Computed values

formula	symmetry	system	functional	calculated bandgap [eV]
CuAg	R-3m	uniaxial ε_[0001] = +1.5%, ε⊥ = 0	DFT (PBEsol)	0.00